Simulation summary

When a neutral native In interstitial (In_i) in ordered MgIn4.5Ga0.5 (space group No. 123) (24-atom host supercell, chemical potentials taken from the elemental phases) is calculated with HSE (remark: doubtful: it includes the strain energy of another functional's geometry), the E_form is 0.52 eV.